With RPBE//rev-vdW-DF2, we obtain for the surface reaction SiF(ads) → F(ads) + Si(ads) on Ir(211) a forward barrier E$_a$,fwd, referenced to the adsorbed reactant of 1.95 eV.

With r2SCAN ΔSCF on r2SCAN+rVV10 geometries, we obtain for a C atom (in C12H31N4W; bonded to N and 3 C; one of 2 alike) of reacted W(NtBu)2(NMe2)2 (turned into C12H31N4W (with H from the slab, on O)) on α-SiO$_2$(0001) (quartz) with 9.7 geminal Si–OH groups per nm² (surface coverage 0.70 nm⁻²) (remark: not checked against measurements; other products may be lower) a core-level C 1s binding-energy shift (relative to C bonded to N and 3 C in gaseous W(NtBu)2(NMe2)2) of 0.28 eV, an initial-state part of the C 1s shift (relative to C bonded to N and 3 C in gaseous W(NtBu)2(NMe2)2) of 0.78 eV and a final-state (screening) part of the C 1s shift (relative to C bonded to N and 3 C in gaseous W(NtBu)2(NMe2)2) of -0.50 eV.

Calculations on the gas-phase reaction SiH(NMe2)3 → Si(NMe2)3 + H with a collision-limit estimate on r2SCAN-D4//PBE0-D3(BJ) (remark: not checked against measurements) yield a log10 of the upper limit to the high-pressure-limit rate constant (s⁻¹) at 200 °C of -23.6, a log10 of the upper limit to the high-pressure-limit rate constant (s⁻¹) at 300 °C of -16.4 and a log10 of the upper limit to the high-pressure-limit rate constant (s⁻¹) at 400 °C of -11.4.

With HSE06, we obtain for near-interfacial V_O in an amorphous HfO$_2$/InGaZnO$_4$ bilayer, both layers amorphous (mixed Ga/In/Zn coordination (1/2/1), 6.4 Å inside a-InGaZnO$_4$ from interface 1) (remark: one site in one model; a metastable level; the glass itself may hold the carrier; this method missed its lab check) an ε(+1/0) − E$_{VBM}$, a-InGaZnO$_4$ of 1.98 eV, a trap level (+1/0) below E$_C$ of a-InGaZnO$_4$ of 0.65 eV, an ε(+1/0) − E$_{VBM}$, a-HfO$_2$ of 1.74 eV and a trap level (+1/0) below E$_C$ of a-HfO$_2$ of 3.81 eV.